Simulation summary

[r2SCAN shifted to the HSE06 gap] KSb₃O₄Br₂ [Amm2, #38]: long-wavelength index of refraction = 2.25, ion-clamped dielectric constant = 5.07, 589 nm refractive index = 2.37, long-wavelength birefringence = 0.160, Δn(589 nm) = 0.183, Abbe coefficient = 13
[r2SCAN] KAgPO₄ [Pna2₁, #33]: hole effective mass along the c axis = 1.3 m_0, m*h,b = 24 m_0, a-axis hole mass mh,a = 24 m_0
[r2SCAN] Pt₆Zn₈Ga [R3̄, #148]: Drude plasma energy ħΩ_p = 5.84 eV, rms band velocity at the Fermi level = 7.82 ×10⁵ m/s, ρ·λ = 11.9 ×10⁻¹⁶ Ω m², lowest free-carrier plasma energy = 5.52 eV, maximum plasma energy ħω_p = 6.00 eV, electrical resistivity times electron mean free path (ρ·λ) for transport along the best axis = 11.4 ×10⁻¹⁶ Ω m²
[r2SCAN] Sc₃HfIr₂ [Pmc2₁, #26]: CIE 1976 lightness = 74, colour parameter a* = 3, CIELAB b* (+ yellow, − blue) = 2, CIELAB chroma = 4
[r2SCAN] Ag₈InSn₂ [C2/m, #12]: unscreened intraband plasma energy = 5.36 eV, lowest unscreened intraband plasma energy over electric-field directions = 5.12 eV, lowest plasmon energy = 8.99 eV, −Re(ε)/Im(ε) at a wavelength of 633 nm = 0.64, αs (opaque sample) = 28 %, visible light transmittance of a 10 nm film = 23 %
[r2SCAN] ScMo₂ [Fd3̄m, #227] (remark: metallic, and in good metals electrons carry most of the heat): electronic part of the thermal conductivity at 300 K derived from the electrical resistivity via the W–F law = 32 W/m-K, ratio of bulk modulus to shear modulus = 3.16, longitudinal wave speed cL = 5.74 km/s, shear wave velocity = 2.71 km/s, Debye sound velocity vD = 3.05 km/s, ΘD = 346 K, κph,min = 0.90 W/m-K
[HSE06] CrV2O6 [P-1]: size of the largest magnetic moment inside any chromium atomic sphere = 2.41 Bohr magnetons, size of the largest magnetic moment inside any vanadium atomic sphere = 0.72 Bohr magnetons
[HSE06] K₄NaH₅ [R3̄m, #166]: calculated lowest direct bandgap = 4.50 eV, calculated band gap with SOC = 4.46 eV